r2SCAN+rVV10 with HSE06 band edges predicts that a Fe₃Al₂Si₄(001) contact to trigonal La₂O₃(0001) (remark: this method failed a lab check: a barrier's change between two metals on one substrate) has an electron barrier of 1.93 eV and a hole barrier of 3.34 eV. r²SCAN gives Ta₂B on a Ge(111) substrate an interface energy of 1.35 J/m². r2SCAN+rVV10 with dielectric-dependent hybrid r2SCAN band edges predicts that I-42d CuAlTe2(001) on F-43m CdS(100), fit 2 (remark: not checked against measurements) has a valence offset (film less substrate) of 1.90 eV and a conduction offset (film less substrate) of 1.53 eV. r2SCAN with HSE06 band edges gives ZrCu₅ on an AlN(101̄0) substrate (remark: this method failed its lab check) an electron barrier of 2.17 eV and a hole barrier of 3.44 eV. HSE06 + SOC predicts that the In₀.₀₆₂₅Al₀.₆₈₇₅Ga₀.₂₅Sb/MgTe₀.₆₂₅Se₀.₃₇₅ heterojunction, (110) orientation, at the in-plane lattice constant of GaSb has a hole barrier from the first layer into the second of 1.555 eV, a computed first layer's gap of 1.265 eV and a computed second layer's gap of 2.804 eV. r2SCAN+rVV10 predicts that a film of MgPSe₃(0001) on InSe(0001) [P6̄m2] has a work of separation of 0.22 J/m², a shortest distance across of 3.62 Å and an interface dipole of -0.07 eV. r2SCAN+rVV10 gives R-3c TeO3(11-20) on I4/mmm BaO2(110) a work of separation of 0.95 J/m², a shortest distance across of 2.43 Å and an interface dipole of 4.72 eV. r2SCAN+rVV10 gives Pnma PtSi(011) on R-3m MgAl2Se4(0001) (remark: this method failed a lab check: work of separation) a work of separation of 0.28 J/m². r²SCAN gives Ca on a ZnSe(001) substrate an interface energy of -4.62 J/m². r2SCAN+rVV10 predicts that a film of Mn₅Ge₃(0001) on t-ZrO₂(101) has a shortest distance across of 1.93 Å and an interface dipole of -0.08 eV. r2SCAN+rVV10 with HSE06 band edges gives Fm-3m K2Se(111) on P-3m1 BaMg2Sb2(0001) a valence offset (film less substrate) of -2.16 eV and a conduction offset (film less substrate) of -0.37 eV. HSE06 + SOC predicts that the In₀.₃₁₂₅Ga₀.₆₈₇₅As₀.₈₇₅P₀.₁₂₅/In₀.₁₈₇₅Al₀.₈₁₂₅As₀.₅P₀.₅ heterojunction, (001) orientation, at the in-plane lattice constant of GaAs has an electron barrier from the first layer into the second of 0.276 eV, a hole barrier from the first layer into the second of 0.724 eV, a computed first layer's gap of 1.020 eV and a computed second layer's gap of 2.020 eV. r2SCAN+rVV10 gives P6422 TaSi2(0001) on R-3 ZnPtF6(01-12) a shortest distance across of 1.63 Å and an interface dipole of -2.63 eV. r²SCAN gives substitutional Pd on the Ni site at the NiSi₂(110)/Si(110) interface (1.59×10¹⁴ per cm²) (remark: another sort of site lies lower; an idealized interface; this method failed its lab check) an electron barrier of 0.34 eV and a hole barrier of 0.44 eV. r2SCAN+rVV10 predicts that a film of LaS(100) on LaYO₃(100) has a shortest distance across of 2.36 Å and an interface dipole of 0.09 eV. HSE06 + SOC gives the AlP₀.₇₅As₀.₂₅/MgSe₀.₅S₀.₅ heterojunction, (110) orientation, at the in-plane lattice constant of GaAs (remark: this method failed a lab check: barrier for electrons) an electron barrier from the first layer into the second of 0.374 eV. r²SCAN predicts that NbIr₃ on an AlGaN₂(0001) substrate has an interface energy of 1.71 J/m². r2SCAN+rVV10 with HSE06 band edges gives C2/m SrBi2O4(100) on I4/mmm Ba2ZrO4(001) a valence offset (film less substrate) of -0.58 eV and a conduction offset (film less substrate) of -1.65 eV. r2SCAN+rVV10 with HSE06 band edges predicts that the interface between V(110) and ilmenite-type MgTiO₃(101̄4) has an electron barrier of 0.88 eV. r²SCAN predicts that hydrogen on an interstitial interface site of a NiGe(001) film on Ge(001) (1.03×10¹⁴ per cm²) (remark: the contact is strongly strained; an idealized interface; this method failed its lab check) has a segregation energy (from the interior of Ge) of -1.65 eV, a segregation energy (from the interior of NiGe) of -0.84 eV and a partition energy (inside NiGe less inside Ge) of -0.81 eV. r2SCAN+rVV10 with HSE06 band edges predicts that an AgCu₂PS₄(010)/Mg₃Nb₆O₁₁(101̄0) junction has a valence offset (film less substrate) of -0.35 eV and a conduction offset (film less substrate) of 0.96 eV. r2SCAN with HSE06 band edges predicts that the crystalline HfTiN₂/HfO₂ interface (remark: a learned potential made the glass; doubtful) has a hole barrier of 4.367 eV. r2SCAN+rVV10 with HSE06 band edges gives 1L ZrS₂/Co(101̄0) (remark: this method failed a lab check: a barrier's change between two contacts, against spectra) an electron barrier of 0.479 eV and a hole barrier of 1.507 eV. r2SCAN+rVV10 gives Mg(0001) on MoB2(10−14) (rhombohedral MoB2 structure) a work of separation of 2.51 J/m², a work of adhesion (at most twice the metal's surface energy) of 1.33 J/m², a contact angle of 0 degrees and a spacing of 1.93 Å.